Computed values

We ran r2SCAN meta-GGA on H$_\text{i}$ in TaCoB [Pnma, No. 62] and found that its binding energy of an extra hydrogen atom to the host lattice is -0.46 eV, its change in cell volume induced by one extra hydrogen atom is 1.9 Å3 and its M$_{tot}$(host cell + one H atom) − M$_{tot}$(host cell) is -4.91 Bohr magnetons.